DFT results

Formula  Symmetry  Case  Theory  Remark  Formation energy E$_f$ [eV]
hexagonal molybdenum mononitride (MoN)  P6$_3$/mmc  neutral Mo vacancy (V$_{Mo}$) (site 1 of 2), N-rich case, periodic cell with 32 atoms  PET-OMAD-S (machine-learned potential)  -  -0.51
tetragonal N5 Sc3 Y2  I4/mmm  neutral N vacancy (V$_{N}$) (next to 1 Sc and 5 Y), 50-atom supercell, elemental reference states  r2SCAN+D3(BJ)  doubtful: it includes the strain energy of another functional's geometry  3.85
monoclinic Ba2 O9 Sr1 Ti3  Pm  neutral Ti vacancy (V$_{Ti}$) (site 1 of 2), 30-atom supercell, elemental reference states  PBEsol  doubtful: it relaxed to a cell whose proportions differ from the given one's by over 8%  15.09
monoclinic Ge1 Pd1 Pt7 Si7  Pm  neutral Pt vacancy (V$_{Pt}$) (site 1 of 7), 32-atom supercell, elemental reference states  r2SCAN  doubtful: it includes the strain energy of another functional's geometry  1.97